DFT results

| crystal | case | theory | remark | co-adsorption energy of the two reactant molecules (negative if bound) [eV] | ΣE(isolated products) − ΣE(isolated reactants) [eV] | adsorbed product complex energy with respect to the isolated reactants [eV] | combined desorption energy of the two volatile products [eV] |
|---|---|---|---|---|---|---|---|
| Si$_{0.5}$Ge$_{0.5}$(100) surface with OH on the Si atom and H on the Ge atom of every dimer, on alternating sides of the dimer row | etch step (*Ge)2(*GeH)Si(OH) + HF(g) + HF(g) → (*Ge)2(*GeH)SiF + HF(g) + H2O(g) (HF replacing OH, with a second HF as the proton's relay), at the silicon atom that originally has one 1.66 Å Si-O bond and 2.39, 2.39 and 2.46 Å Si-Ge bonds, losing the 1.66 Å bond, 1.22 nm² per cell | RPBE//r2SCAN+rVV10 | not checked against measurements; one random arrangement of the alloy | -0.71 | -0.43 | -0.59 | 0.15 |